1. trigonal Rb6HCl3 (P3m1, #156): r2SCAN, from the optical spectrum plasma energy of the free electrons 1.97 eV
2. cubic cesium indium bromide (CsInBr3) (Fm-3m, #225): r2SCAN+rVV10 density 4.38 g/cm³, energy above competing phases 22 meV/atom, cohesive energy 2.99 eV/atom
3. cubic ordered Hf0.5Ti0.5Re (Fm-3m, #225): r²SCAN rise of pressure for each kelvin at fixed volume and 300 K by r2SCAN 4.38 MPa/K, absolute value of the mean linear thermal expansion at 300 K by r2SCAN 6.5 10⁻⁶/K
4. trigonal phosphorus(III) iodide (PI3) (P31m, #157): rev-vdW-DF2 computed band gap 1.63 eV